Calculated properties

At the DFT-PBE level, an ultrathin sheet of Sn2GeS5Se (remark: doubtful: the cell and its end members may not have kept one structure) shows an energy of mixing from Sn3S5Se and Ge3S5Se as such sheets of 11.53 meV/atom.